Calculated properties

Within r²SCAN, Li2RuO3 in C2/c is found to have a magnetic moment of 0.00 μB/atom.

Within r²SCAN, tetragonal Mg4LaCa5 in P4/mmm is found to have a magnetic moment of 0.00 μB/atom.

orthorhombic Pd5FeV2 in Pbam was studied in r²SCAN, where its magnetic moment equals 0.09 μB/atom.

monoclinic OsAg3F8 in P2 was studied in r²SCAN+rVV10, where its magnetic moment equals 0.00 μB/atom.

Within r²SCAN+U, monoclinic CeCa2RbCl8 in P2/m is found to have a magnetic moment of 0.08 μB/atom.

Within r²SCAN, orthorhombic Co2Ca2GeC in Immm is found to have a magnetic moment of 0.00 μB/atom.

triclinic Sn2PuNaBr8 in P-1 was studied in r²SCAN+rVV10, where its magnetic moment equals 0.42 μB/atom.

Within r²SCAN+rVV10, monoclinic SnNp2Cs2Se6 in C2/m is found to have a magnetic moment of 0.00 μB/atom.